First-principles data

formula	symmetry	case	method	result
La3IrNi2Zn3	-	(10-10)-oriented film, film thickness ~12 Å, plane indexed on the ordered lattice, Pr replacing the outermost La atoms	DFT-PBEsol	mean nearest-neighbor separation 2.675 angstrom; thickness t measured between outermost atomic centres 10.90 angstrom; substituent–host nearest-neighbor distance in the film 2.687 angstrom
MnAl	P4/mmm	antimony incorporated on the aluminum sublattice, site fraction 1/16	DFT-r2SCAN	DOS near EF (about ±0.4 eV) 0.496 states/eV per atom; degree of spin polarisation around EF -38.44 %; maximum local spin moment 2.637 μ_B